| compound | system | method | Al off-centering distance d_off [Å] |
|---|---|---|---|
| 4H-carborundum | substitutional Al impurity at the C site (AlC), 4H polytype, Al on the hexagonal C site and relaxed off it, q = +3, 2 unpaired electrons, resembling an interstitial next to a vacancy | DFT-r2SCAN | 1.47 |